Calculated properties

Crystal; Space group; Theory; Formation energy [eV atom⁻¹]
Al2 S3 Se1 Zn1; Pnma, #62; r2SCAN+rVV10; -1.07